{"compound": "amorphous InGaZnO4 slab bearing 6.9 OH per square nanometer of surface", "system": "band of the symmetric Mo-O stretch of O bonded to Mo (one mode per cell) at the reacting site before the step O-MoO2Cl* + H2O → O-MoO2(OH)* + HCl (earlier: MoO2Cl2 binds at O-H and loses Cl as HCl), 1.2 nm² surface cell", "method": "rev-vdW-DF2", "remark": "one small patch, and a learned potential made the glass", "mean length of the stretching bonds [Å]": 1.712}
{"compound": "O₂Si≡Si• centre near the SiO2/Si(110) interface", "system": "1.4 Å into the amorphous SiO2 from interface 1, total charge 0, reaction: Si-F + H2O → Si-OH + HF", "method": "HISS", "remark": "one path at one site in one model; a route with other bond changes is lower; not checked against measurements", "energy of the transition state relative to the neutral passivated site alone and H2O in the gas [eV]": 1.68}
{"compound": "a-InGaZnO (In:Ga:Zn = 3:2:1)", "system": "O atom (neighbours In at 2.06 Å (which has 5 O), In at 2.07 Å (5 O), In at 2.08 Å (6 O); 2.41 Å from the defect) at an O vacancy (charge +2; the missing O was bonded to 4 In; nearest metals In at 2.4 Å, In at 2.4 Å, In at 2.6 Å, In at 2.7 Å and Ga at 3.3 Å)", "method": "LAK ΔSCF on r2SCAN geometries", "remark": "not checked against measurements; a learned potential made the glass; includes a lasting rearrangement of the glass; without the cell's charged background, about 0.2 eV higher per unit of positive charge", "core-level O 1s binding-energy shift (relative to its element's mean in the defect-free film) [eV]": -0.28}
{"compound": "(110)-oriented MgF2 surface", "system": "ligand transfer F* + Si(CH3)3(NMe2) → NMe2* + SiF(CH3)3, which hands NMe2 to a top Mg atom (originally bonded to 5 F), 1.58 nm² supercell", "method": "r2SCAN+rVV10", "remark": "this method missed its lab check on barriers", "activation barrier (from the adsorbed state) [eV]": 1.79, "transition-state energy (relative to the separated reactants) [eV]": 0.43, "reverse barrier (from the adsorbed products) [eV]": 0.03, "overall barrier (largest rise from any state to a later one, desorption included) [eV]": 2.75}
{"compound": "an extra W atom in amorphous GeSe", "system": "charge 0, mean over cells", "method": "HSE06 on r2SCAN geometries", "remark": "not checked against measurements; a learned potential made the glass; a saddle is unconfirmed; a lower path may be missing", "barrier to migrate 10 Å from its lowest site [eV]": 3.47}
{"compound": "intermediate in the aqueous cleavage of the Si-O bond of Si(OH)3-OH by OH⁻", "system": "6 further explicit waters, etchant at 1 mol/L, associative path; at this point: adduct", "method": "B3LYP-D4/C-PCM", "Si-O distance (bond to the leaving group) [Å]": 1.780}
{"compound": "the reaction Rh(Me-amd)(CO)2* → Rh(CO)2* + Me-amd* on Rh(111) precovered with 10.2 H per nm²", "system": "1.57 nm² cell, Me-amd: N,N'-dimethylacetamidinate", "method": "harmonic transition-state theory on optB88-vdW//rev-vdW-DF2", "remark": "the same calculation in rev-vdW-DF2 missed its lab check on clean surfaces' barriers; the barrier may be far too high, as the path may not begin at the reactant's lowest pose; DFT didn't follow the whole path; may be too fast, as any rise to the separated fragments isn't counted", "log10 of the reaction probability per collision from the gas (300 °C, if the layer doesn't block it)": 0.0}
{"compound": "interstitial O near the interface of SiO2 on Si3N4", "system": "1.4 Å into the amorphous Si3N4 from interface 2, bonded to 2 Si at charge +2, bonded to 2 Si at charge -2", "method": "HSE06", "remark": "one site in one model; includes a wider rearrangement of the stack; the defect moves or rebonds away from this site; not converged with the cell's size; its depth differs with its charge; this method missed its lab check", "effective correlation energy U (charge +1) [eV]": 0.59}